First-principles data

Calculations on La1 P1 Rh2 Si2 (space group I4/mmm, no. 139) with HSE06 yield a c33 of 170.4 GPa, a c44 of 7.26 GPa and a Voigt-Reuss-Hill Poisson ratio ν_VRH of 0.377. With HSE06, we obtain for N4 Nb2 Ta1 Ti1 (space group P4mm, no. 99) (lattice fixed to that of HfTaNb2N4) a density of states within about 0.2 eV of the Fermi energy of 0.383 states/eV per atom. Calculations on Cu3Au-type MnNi3 with WC yield a density of states within about 0.2 eV of the Fermi energy of 1.098 states/eV per atom, a mean Fermi velocity ⟨vF⟩ of 2.261 10⁵ m/s, a spin polarisation near the Fermi level of 10.23 % and a largest local magnetic moment (spin contribution) of 3.101 μB. In the lab, it shows an ordered moment of 3.18 μB (for Mn, ordered alloy, average Mn moment). Calculations on A15 V3Ge (uniaxial [001] strain of -1.5%) with rev-vdW-DF2 yield a minimum optical phonon frequency ω_min at the Γ point (imaginary modes negative) of 129.1 cm⁻¹. Calculations on Ag1 In1 La6 Zn4 (space group I4/mmm, no. 139) (uniaxial [001] strain of -2.4%) with r²SCAN yield a minimum optical phonon frequency ω_min at the Γ point (imaginary modes negative) of 25.20 cm⁻¹. Calculations on O5 S1 Sr1 Zn1 (space group C2/c, no. 15) with HSE06 yield a calculated Eg (direct) of 3.414 eV. Calculations on Ta3 W2 (space group C2/m, no. 12) (lattice fixed to that of Nb2Ta3) with HSE06 (remark: without LO-TO splitting) yield a top zone-centre optical mode of 159 cm⁻¹. Calculations on Cu2 Hg1 Pb1 S4 (space group I-42m, no. 121) (at 4 gigapascals) with SevenNet-0 (machine-learned potential) yield a minimum optical phonon frequency ω_min at the Γ point (imaginary modes negative) of 33.84 cm⁻¹. Calculations on Cd1 O6 Pb2 Zn3 (space group C2, no. 5) with PBEsol (remark: doubtful) yield a direction-averaged hole mass mh (harmonic mean) of 0.909 m0. With PET-MAD-S 1.6 (machine-learned potential), we obtain for In1 Nb2 Ru3 (space group P4/mmm, no. 123) (remark: without LO-TO splitting) a top zone-centre optical mode of 227 cm⁻¹. With PBEsol, we obtain for Pd1 Rh2 Sn1 (space group I4/mmm, no. 139) a θD from the mean sound velocity of 332.7 K. Calculations on Na1 Pt2 Se3 (space group R-3m, no. 166) with PBEsol yield a c13 of 20.49 GPa, a c33 of 34.27 GPa, a c44 of 6.16 GPa, a Voigt-Reuss-Hill Poisson ratio ν_VRH of 0.324, a polycrystalline longitudinal sound velocity of 2.601 km/s and a polycrystalline transverse sound velocity of 1.327 km/s. With PBEsol, we obtain for TaMoSi4C6 (space group P3m1) a ΔHf of 0.1 eV/atom. Calculations on Al2 Ga1 In1 N4 (space group R3m, no. 160) (biaxially strained by -1.2% in the (0001) plane) with LDA yield a calculated Eg (direct) of 1.092 eV. With HSE06, we obtain for CaGaAlS4 (space group Cmcm) an effective mass of electrons of 0.48 m0. With r2SCAN+rVV10, we obtain for S2 Se2 Sn7 Te3 (space group R-3m, no. 166) (remark: doubtful: it includes the strain energy of another functional's geometry) a ΔHf of -0.4 eV/atom.